{"formula": "a-InGaZnO4", "case": "Ga atom (neighbours O at 1.87, 1.88 and 1.90 Å; H at 1.73 Å; nearest metal Ga at 2.91 Å; 1.66 Å from the defect) at an O vacancy holding one H (charge 0; as H on metal; the missing O was bonded to 2 Ga and 1 Zn; nearest metals Ga at 1.7 Å, Ga at 1.8 Å, Zn at 2.0 Å, Zn at 3.8 Å and In at 3.8 Å)", "xc": "HSE06 on r²SCAN geometries", "remark": "not checked against measurements; a learned potential made the glass; it may ionize in a larger cell; this method's Ga and In couplings were 30 to 70% too small in two measured radicals; the isotropic part lacks core polarization; this form is never the stable one in HSE06", "isotropic ⁶⁹Ga hyperfine interaction A_iso [MHz]": 121, "⁶⁹Ga principal HFCC (smallest in magnitude) [MHz]": 97.0, "⁶⁹Ga HFC tensor principal value of intermediate magnitude [MHz]": 99.0, "principal ⁶⁹Ga hyperfine coupling constant of largest magnitude [MHz]": 167}
{"formula": "amorphous GaZnO_x (Ga/Zn = 5/1)", "case": "Ga atom (neighbours O at 1.79, 1.83, 1.89 and 1.89 Å; nearest metal Ga at 3.00 Å; 4.53 Å from the defect) at an O vacancy with one H 2.2 Å away (charge 0; as H on metal; the missing O was bonded to 2 Ga and 1 Zn; the metals nearest to the vacant site are Ga at 1.8 Å, Ga at 2.0 Å, Zn at 2.4 Å, Ga at 3.1 Å and Ga at 3.1 Å)", "xc": "LAK on r²SCAN geometries", "remark": "not checked against measurements; a learned potential made the glass; the isotropic part lacks core polarization; this form is never the stable one in HSE06", "isotropic ⁶⁹Ga hyperfine interaction A_iso [MHz]": 53.5, "⁶⁹Ga principal HFCC (smallest in magnitude) [MHz]": 49.6, "⁶⁹Ga HFC tensor principal value of intermediate magnitude [MHz]": 50.3, "principal ⁶⁹Ga hyperfine coupling constant of largest magnitude [MHz]": 60.7}
{"formula": "amorphous mixed oxide of indium, gallium and zinc in the atomic proportions 1:4:1", "case": "Ga atom (neighbours O at 1.78, 1.93 and 2.11 Å; nearest metal Ga at 2.99 Å; 2.85 Å from the defect) with the most spin in its sphere at an O vacancy holding one H (charge 0; as H on metal; the missing O was bonded to 1 In and 2 Ga; nearest metals Ga at 1.7 Å, In at 2.2 Å, Ga at 2.9 Å, Ga at 3.2 Å and Ga at 3.6 Å)", "xc": "HSE06 on r²SCAN geometries", "remark": "not checked against measurements; a learned potential made the glass; it may ionize in a larger cell; this method's Ga and In couplings were 30 to 70% too small in two measured radicals; the isotropic part lacks core polarization; this form is never the stable one in HSE06", "isotropic ⁶⁹Ga hyperfine interaction A_iso [MHz]": 3366, "⁶⁹Ga principal HFCC (smallest in magnitude) [MHz]": 3310, "⁶⁹Ga HFC tensor principal value of intermediate magnitude [MHz]": 3313, "principal ⁶⁹Ga hyperfine coupling constant of largest magnitude [MHz]": 3476}
{"formula": "amorphous In-Ga-Zn oxide (In:Ga:Zn = 1:3:2)", "case": "Ga atom (neighbours O at 1.89, 1.90, 1.92, 2.04 and 2.08 Å; nearest metal Ga at 2.88 Å; 5.21 Å from the defect) at an O vacancy holding one H (charge 0; as H on metal; the missing O was bonded to 1 In and 2 Ga; nearest metals Ga at 1.7 Å, In at 2.2 Å, Ga at 2.8 Å, Ga at 2.8 Å and Ga at 3.3 Å)", "xc": "HSE06 on r²SCAN geometries", "remark": "not checked against measurements; a learned potential made the glass; this method's Ga and In couplings were 30 to 70% too small in two measured radicals; the isotropic part lacks core polarization; this form is never the stable one in HSE06", "isotropic ⁶⁹Ga hyperfine interaction A_iso [MHz]": 68.1, "⁶⁹Ga principal HFCC (smallest in magnitude) [MHz]": 59.2, "⁶⁹Ga HFC tensor principal value of intermediate magnitude [MHz]": 60.7, "principal ⁶⁹Ga hyperfine coupling constant of largest magnitude [MHz]": 84.6}
{"formula": "amorphous GaZnO_x (Ga/Zn = 1/5)", "case": "metal with the most spin at an O vacancy (charge +1)", "xc": "LAK on r²SCAN geometries", "remark": "not checked against measurements; a learned potential made the glass; the isotropic part lacks core polarization; such forms are almost never the stable ones; some sites aren't minima in HSE06; some sites have a separate and much higher structure than the next lower charge's", "average ⁶⁹Ga A_iso over 17 sites where that is Ga [MHz]": 1385, "minimum Fermi contact coupling A_iso of ⁶⁹Ga over the 17 sites where that is Ga [MHz]": 445, "maximum isotropic hyperfine coupling constant of ⁶⁹Ga over 17 sites where that is Ga [MHz]": 2098, "spread (1σ) of the ⁶⁹Ga Fermi contact coupling constant over 17 sites where that is Ga [MHz]": 546}
{"formula": "amorphous GaZnO_x (Ga/Zn = 2/1)", "case": "Ga atom (neighbours O at 1.84, 1.91, 1.91, 1.96 and 2.06 Å; nearest metal Zn at 2.82 Å; 4.31 Å from the defect) at an O vacancy holding one H (charge 0; as H on metal; the missing O was bonded to 2 Ga and 1 Zn; nearest metals Ga at 1.7 Å, Ga at 1.9 Å, Zn at 2.0 Å, Zn at 3.1 Å and Ga at 3.3 Å)", "xc": "LAK on r²SCAN geometries", "remark": "not checked against measurements; a learned potential made the glass; it may ionize in a larger cell; the isotropic part lacks core polarization; this form is never the stable one in HSE06", "isotropic ⁶⁹Ga hyperfine interaction A_iso [MHz]": 94.0, "⁶⁹Ga principal HFCC (smallest in magnitude) [MHz]": 92.0, "⁶⁹Ga HFC tensor principal value of intermediate magnitude [MHz]": 92.0, "principal ⁶⁹Ga hyperfine coupling constant of largest magnitude [MHz]": 100}
{"formula": "amorphous Ga-Zn oxide (Ga:Zn = 1:2)", "case": "Ga atom (neighbours O at 1.82, 1.83, 1.85 and 1.85 Å; nearest metal Zn at 2.74 Å; 4.88 Å from the defect) at an O vacancy holding one H (charge 0; as H on metal; the missing O was bonded to 2 Ga and 1 Zn; nearest metals Zn at 1.6 Å, Ga at 1.9 Å, Ga at 2.1 Å, Zn at 3.1 Å and Zn at 3.5 Å)", "xc": "LAK on r²SCAN geometries", "remark": "not checked against measurements; a learned potential made the glass; the isotropic part lacks core polarization; this form is never the stable one in HSE06", "isotropic ⁶⁹Ga hyperfine interaction A_iso [MHz]": 49.3, "⁶⁹Ga principal HFCC (smallest in magnitude) [MHz]": 44.9, "⁶⁹Ga HFC tensor principal value of intermediate magnitude [MHz]": 45.3, "principal ⁶⁹Ga hyperfine coupling constant of largest magnitude [MHz]": 57.6}
{"formula": "amorphous In-Ga-Zn oxide (In:Ga:Zn = 2:3:1)", "case": "Ga atom (neighbours O at 1.82, 1.87 and 1.89 Å; nearest metal Zn at 2.79 Å; 2.0 Å from the defect) with the most spin in its sphere at an O vacancy (charge +1; the missing O was bonded to 1 In and 2 Ga; nearest metals In at 1.4 Å, Ga at 2.0 Å, Ga at 2.4 Å, In at 3.3 Å and Zn at 3.5 Å)", "xc": "LAK on r²SCAN geometries", "remark": "not checked against measurements; a learned potential made the glass; the isotropic part lacks core polarization; this form is never the stable one in HSE06", "isotropic ⁶⁹Ga hyperfine interaction A_iso [MHz]": 1384, "⁶⁹Ga principal HFCC (smallest in magnitude) [MHz]": 1317, "⁶⁹Ga HFC tensor principal value of intermediate magnitude [MHz]": 1319, "principal ⁶⁹Ga hyperfine coupling constant of largest magnitude [MHz]": 1517}
{"formula": "amorphous mixed oxide of indium, gallium and zinc in the atomic proportions 1:3:6", "case": "Ga atom (neighbours O at 1.80, 1.83 and 1.84 Å; H at 1.74 Å; nearest metal Zn at 2.93 Å; 1.74 Å from the defect) at an O vacancy holding one H (charge 0; as H on metal; the missing O was bonded to 2 Ga and 2 Zn; nearest metals Zn at 2.0 Å, Zn at 2.1 Å, Ga at 2.1 Å, Ga at 2.3 Å and Zn at 3.1 Å)", "xc": "HSE06 on r²SCAN geometries", "remark": "not checked against measurements; a learned potential made the glass; this method's Ga and In couplings were 30 to 70% too small in two measured radicals; the isotropic part lacks core polarization; this form is never the stable one in HSE06", "isotropic ⁶⁹Ga hyperfine interaction A_iso [MHz]": 55.6, "⁶⁹Ga principal HFCC (smallest in magnitude) [MHz]": 49.2, "⁶⁹Ga HFC tensor principal value of intermediate magnitude [MHz]": 49.5, "principal ⁶⁹Ga hyperfine coupling constant of largest magnitude [MHz]": 68.2}
{"formula": "amorphous GaZnO_x (Ga/Zn = 1/1)", "case": "Ga atom (neighbours O at 1.83 and 1.89 Å; H at 1.56 Å; nearest metal Zn at 2.54 Å; 1.56 Å from the defect) with the most spin in its sphere at an O vacancy with one H 2.5 Å away (charge 0; as H on metal; the missing O was bonded to 1 Ga and 2 Zn; the metals nearest to the vacant site are Ga at 1.6 Å, Zn at 1.7 Å, Zn at 2.3 Å, Ga at 3.2 Å and Ga at 3.4 Å)", "xc": "LAK on r²SCAN geometries", "remark": "not checked against measurements; a learned potential made the glass; the isotropic part lacks core polarization; this form is never the stable one in HSE06", "isotropic ⁶⁹Ga hyperfine interaction A_iso [MHz]": 687, "⁶⁹Ga principal HFCC (smallest in magnitude) [MHz]": 604, "⁶⁹Ga HFC tensor principal value of intermediate magnitude [MHz]": 609, "principal ⁶⁹Ga hyperfine coupling constant of largest magnitude [MHz]": 847}
{"formula": "a-Ga2O3", "case": "Ga atom (neighbours O at 1.82, 1.83, 1.85 and 1.85 Å; nearest metal Ga at 2.96 Å; 2.15 Å from the defect) at an O vacancy with one H 3.4 Å away (charge 0; as H on metal; the missing O was bonded to 3 Ga; the metals nearest to the vacant site are Ga at 2.2 Å, Ga at 2.4 Å, Ga at 2.6 Å, Ga at 3.1 Å and Ga at 3.3 Å)", "xc": "LAK on r²SCAN geometries", "remark": "not checked against measurements; a learned potential made the glass; the isotropic part lacks core polarization; this form is never the stable one in HSE06", "isotropic ⁶⁹Ga hyperfine interaction A_iso [MHz]": -17.0, "⁶⁹Ga principal HFCC (smallest in magnitude) [MHz]": -16.4, "⁶⁹Ga HFC tensor principal value of intermediate magnitude [MHz]": -16.7, "principal ⁶⁹Ga hyperfine coupling constant of largest magnitude [MHz]": -17.8}